Q: What does rVV10 give for InAlS3 (Cmc21)?
A: The minimum optical phonon frequency ω_min at the Γ point (imaginary modes negative) is 41.86 cm-1.

Task: estimate the DFT (LDA) result for Sr2AsCl (#166).
Answer: minimum optical phonon frequency ω_min at the Γ point (imaginary modes negative) 108.5 cm-1

Task: estimate the SevenNet-0 (machine-learned potential) result for BiSO3F (P21/m).
Answer: minimum optical phonon frequency ω_min at the Γ point (imaginary modes negative) 40.84 cm-1

Q: What does EAM (force field) give for CoPt4Cu5 (#2)?
A: The minimum optical phonon frequency ω_min at the Γ point (imaginary modes negative) is 68.41 cm-1.

Task: estimate the DFT-PBEsol result for Zr2NiZn3 (P63/mmc).
Answer: minimum optical phonon frequency ω_min at the Γ point (imaginary modes negative) 83.36 cm-1

Task: estimate the SevenNet-l3i5 (machine-learned potential) result for MgAu6Zn5 (#71) (remark: doubtful: it relaxed to a cell whose proportions differ from the given one's by over 8%).
Answer: minimum optical phonon frequency ω_min at the Γ point (imaginary modes negative) 24.42 cm-1

Q: What does DFT-PBEsol give for NiCuSn6 (#148)?
A: The minimum optical phonon frequency ω_min at the Γ point (imaginary modes negative) is 38.28 cm-1.

Task: estimate the PET-OMAD-S (machine-learned potential) result for Ba3Pd2Ga2 (#71).
Answer: minimum optical phonon frequency ω_min at the Γ point (imaginary modes negative) 16.44 cm-1

Task: estimate the PET-MAD-S 1.6+D3(BJ) (machine-learned potential) result for HgPF6Br (#1).
Answer: minimum optical phonon frequency ω_min at the Γ point (imaginary modes negative) 32.48 cm-1

Task: estimate the PET-OMAD-S (machine-learned potential) result for Nb4GaGe (P4/mcc).
Answer: minimum optical phonon frequency ω_min at the Γ point (imaginary modes negative) 100.3 cm-1

Q: What does SevenNet-0 (machine-learned potential) give for CaCu2As2 (#129)?
A: The minimum optical phonon frequency ω_min at the Γ point (imaginary modes negative) is 40.04 cm-1.

Q: What does rVV10 give for Ti2VSn2S10 (#12)?
A: The minimum optical phonon frequency ω_min at the Γ point (imaginary modes negative) is 21.87 cm-1.

Q: What does MACE-MPA-0 (machine-learned potential) give for CaIrSn (#189)?
A: The minimum optical phonon frequency ω_min at the Γ point (imaginary modes negative) is 51.88 cm-1.

Q: What does DFT-PBEsol give for BaIr2PdGa4 (R-3m)?
A: The minimum optical phonon frequency ω_min at the Γ point (imaginary modes negative) is 69.86 cm-1.

Q: What does DFT-PBEsol give for NiCuAl3 (R3m)?
A: The minimum optical phonon frequency ω_min at the Γ point (imaginary modes negative) is 88.99 cm-1.

Q: What does DFT-PBEsol give for TlHfS2F (P21/m)?
A: The minimum optical phonon frequency ω_min at the Γ point (imaginary modes negative) is 28.50 cm-1.

Task: estimate the SevenNet-0 (machine-learned potential) result for Nb5VW4 (#123).
Answer: minimum optical phonon frequency ω_min at the Γ point (imaginary modes negative) 32.64 cm-1

Task: estimate the DFT-PBEsol result for CdZn3S2Te2 (#156).
Answer: minimum optical phonon frequency ω_min at the Γ point (imaginary modes negative) 33.37 cm-1

Q: What does DFT-PBEsol give for La2Ti2O7 (C2/m)?
A: The minimum optical phonon frequency ω_min at the Γ point (imaginary modes negative) is 77.84 cm-1.

Q: What does SevenNet-l3i5 (machine-learned potential) give for TaRh2Al (#139)?
A: The minimum optical phonon frequency ω_min at the Γ point (imaginary modes negative) is 64.54 cm-1.

Q: What does DFT-PBEsol give for BaSr2Ag6 (#191)?
A: The minimum optical phonon frequency ω_min at the Γ point (imaginary modes negative) is 48.48 cm-1.

Q: What does DFT-PBEsol give for Sr5CaZn4 (P4/mmm)?
A: The minimum optical phonon frequency ω_min at the Γ point (imaginary modes negative) is 31.44 cm-1.

Q: What does SevenNet-l3i5+D3(BJ) (machine-learned potential) give for NbVO5 (#129)?
A: The minimum optical phonon frequency ω_min at the Γ point (imaginary modes negative) is -41.34 cm-1.

Q: What does EAM (force field) give for Pd3Al (#140) (remark: doubtful)?
A: The minimum optical phonon frequency ω_min at the Γ point (imaginary modes negative) is 116.8 cm-1.